Calculated properties

When surface-bound SiCl3 on silicon-terminated tetragonal MoSi2(112) is calculated with rev-vdW-DF2 (remark: some starts fell apart, so it may be short-lived), the shortest Si-Si bond length at the adsorbate/surface interface is 2.34 Å and the longest Cl-Si bond length in the adsorbate is 2.07 Å.
We ran rev-vdW-DF2 on the SiClCH3 adsorbate on (021)-oriented C49 TiSi2 terminated by its Si plane (lattice constants a < c < b) and found that its shortest Si-Si bond length at the adsorbate/surface interface is 2.41 Å, its d(C–H) in the adsorbate is 1.10 Å, its d(C–Si) in the adsorbate is 1.88 Å and its d(Si–Cl) in the adsorbate is 2.12 Å.
We ran rev-vdW-DF2 on SiBr2 adsorbed on Si-terminated tetragonal WSi2(112) and found that its shortest Si-Si bond length at the adsorbate/surface interface is 2.27 Å, its d_min(Si–W), adsorbate Si to surface W is 2.54 Å and its longest Br-Si bond length in the adsorbate is 2.27 Å.
We ran rev-vdW-DF2 on SiBr2Cl adsorbed on Si-terminated ZrSi2(021) (axes c < a < b) and found that its shortest Si-Si bond length at the adsorbate/surface interface is 2.31 Å, its d_min(Br–Zr), adsorbate Br to surface Zr is 3.15 Å, its d(Cl–Si) in the adsorbate is 2.07 Å and its longest Si-Br bond length in the adsorbate is 2.29 Å.
We ran rev-vdW-DF2 on SiH2SiH2 on the Co/Si-terminated CoSi(100) surface at an initial Si adatom coverage of 12.8 nm⁻² (simulation cell of 1.17 nm² in the surface plane) (remark: the surface itself rearranges) and found that its shortest Si-Si bond length at the adsorbate/surface interface is 2.35 Å, its d(Si–H) in the adsorbate is 1.50 Å and its d(Si–Si) in the adsorbate is 2.37 Å.
When SiH2SiH2 adsorbed on the (010) surface of NiSi with mixed Ni/Si termination (lattice parameters b < a < c) is calculated with rev-vdW-DF2 (remark: some starts fell apart, so it may be short-lived), the shortest Si-Si bond length at the adsorbate/surface interface is 2.35 Å, the d_min(Si–Ni), adsorbate Si to surface Ni is 2.49 Å, the d_min(H–Ni), adsorbate H to surface Ni is 1.62 Å, the longest Si-H bond length in the adsorbate is 1.64 Å and the d(Si–Si) in the adsorbate is 2.36 Å.
We ran rev-vdW-DF2 on SiClI adsorbed on Si-terminated NbSi2(10-12) (remark: some starts fell apart, so it may be short-lived) and found that its shortest Si-Si bond length at the adsorbate/surface interface is 2.41 Å, its d_min(Si–Nb), adsorbate Si to surface Nb is 2.51 Å, its d_min(I–Nb), adsorbate I to surface Nb is 3.02 Å, its d(Cl–Si) in the adsorbate is 2.08 Å and its d(Si–I) in the adsorbate is 2.65 Å.
When atomic Si adsorbed on Si-terminated Mo5Si3(110) is calculated with rev-vdW-DF2, the shortest Si-Si bond length at the adsorbate/surface interface is 2.43 Å and the d_min(Si–Mo), adsorbate Si to surface Mo is 3.02 Å.
We ran rev-vdW-DF2 on SiH3SiH2(ads) on CoSi2(110) with Co/Si termination (remark: a bond is so stretched that an adsorbate may be little more than its pieces) and found that its shortest Si-Si bond length at the adsorbate/surface interface is 2.34 Å, its d_min(Si–Co), adsorbate Si to surface Co is 2.34 Å, its d_min(H–Co), adsorbate H to surface Co is 1.53 Å, its longest Si-H bond length in the adsorbate is 1.75 Å and its d(Si–Si) in the adsorbate is 2.41 Å.
When adsorbed SiH3 on the silicon-terminated (210) surface of TiSi (indexed with b < c < a) is calculated with rev-vdW-DF2, the shortest Si-Si bond length at the adsorbate/surface interface is 2.33 Å, the d_min(Si–Ti), adsorbate Si to surface Ti is 2.62 Å, the d_min(H–Ti), adsorbate H to surface Ti is 1.95 Å and the longest Si-H bond length in the adsorbate is 1.59 Å.
When SiH3SiH2 adsorbed on Si-terminated TaSi2(10-12) precovered with 6.5 I per nm² (1.53 nm² cell) is calculated with rev-vdW-DF2 (remark: the surface itself rearranges; an adsorbed state may be short-lived; the search may have missed a lower arrangement of the layer), the shortest Si-Si bond length at the adsorbate/surface interface is 2.38 Å, the longest Si-H bond length in the adsorbate is 1.50 Å and the d(Si–Si) in the adsorbate is 2.36 Å.
When SiHCl2 adsorbed on Si-terminated PtSi(011) (axes b < a < c) is calculated with rev-vdW-DF2, the shortest Si-Si bond length at the adsorbate/surface interface is 2.34 Å, the d(Cl–Si) in the adsorbate is 2.07 Å and the d(Si–H) in the adsorbate is 1.49 Å.